Simulation summary

compound, space group, system, functional, remark, axial ⁹¹Zr hyperfine coupling b (A∥ = a + 2b) [MHz]
monoclinic ZrO2, P21/c, "Al on Zr's site next to C on O's site, charge +2, spin 1/2, on the O site with 3 Zr at a mean 2.09 Å, about C1 symmetry, nucleus: Zr with 6 O at 2.02 to 2.29 Å and 1 C at 2.63 Å, 2.63 Å from the atom with the most spin", r²SCAN on HSE06 geometries, the isotropic part lacks core polarization; in a test radical the isotropic part was over 25% off the all-electron value, -7.64